DFT results

r²SCAN predicts that Ba3CuIn in C2/m has a states at the Fermi level per eV per atom of its element (Ba 5d) of 0.69, a states at the Fermi level per eV per atom of its element (Cu 3d) of 0.035, a states at the Fermi level per eV per atom of its element (In 5s) of 0.040 and a states at the Fermi level per eV per atom of its element (In 5p) of 0.80.
r2SCAN+rVV10 predicts that ordered Ba0.5Sr0.5As in Cm, monoclinic has a nearest neighbours (As–As) of 2.50 Å, a nearest neighbours (Ba–As) of 3.15 Å and a nearest neighbours (Sr–As) of 3.15 Å.
r²SCAN predicts that Sn2Mg5Ba in Immm, orthorhombic has a reflectance (450 nm) of 63 %, a reflectance (550 nm) of 58 %, a reflectance (633 nm) of 57 % and a reflectance (650 nm) of 57 %.
r2SCAN+U shifted to the HSE06 gap gives UGd3O4Cl4 in Pmm2, orthorhombic a refractive index at long wavelengths of 2.01, an electronic permittivity of 4.04, a refractive index at 589 nm of 2.06, a birefringence at long wavelengths of 0.045, a birefringence at 589 nm of 0.053 and an onset of direct absorption at 1 per μm of 2.70 eV.
r²SCAN predicts that NiCo2Te4 in C2/m has a states at Fermi level with spin-orbit coupling of 0.37 per eV per atom.
r2SCAN+rVV10 shifted to the HSE06 gap gives C20H14Br4N6O6 in P-1, triclinic a refractive index at long wavelengths of 1.84, an electronic permittivity of 3.37, a refractive index at 589 nm of 1.89, a birefringence at long wavelengths of 0.433, a birefringence at 589 nm of 0.496 and a Abbe number of 19.
r2SCAN+rVV10 predicts that ScNaRb2Br6 in Fm-3m, cubic has a distance to the next valence band of 0.00 eV.
r²SCAN gives ZnY3C in Pnma, orthorhombic a field gradient Vzz (Zn) of -2.53 ×10²¹ V/m², a field gradient's asymmetry (Zn) of 0.10, a quadrupole coupling size (Zn) of 7.47 MHz, a highest NQR line (Zn) of 2.24 MHz, a field gradient Vzz (C) of 0.31 ×10²¹ V/m² and a field gradient's asymmetry (C) of 0.42.
r²SCAN gives Rh4Mg2Si3 in Cmce, orthorhombic a unscreened plasma energy of free electrons of 3.13 eV, a least unscreened plasma energy over polarisations of 2.70 eV, a lowest plasmon of 20.11 eV, a plasmonic quality −ε1/ε2 at 633 nm of 0.15, a sunlight absorbed by an opaque piece of 42 % and a daylight through a 10 nm film of 30 %.
r²SCAN predicts that In3Zn3Mg10 in P-62m, hexagonal has a width of hyperbolic range of 0.00 eV and a mean interband ε2 from 800 to 2500 nm of 84.
r²SCAN predicts that AlEr3C in Pm-3m, cubic has a bulk modulus of 90 GPa.
r2SCAN+U predicts that RuNiBi2O6 in P21/c, monoclinic has a mean Bader charge (Bi) of 1.97 e, a mean Bader charge (Ni) of 1.34 e, a mean Bader charge (Ru) of 1.78 e and a mean Bader charge (O) of -1.18 e.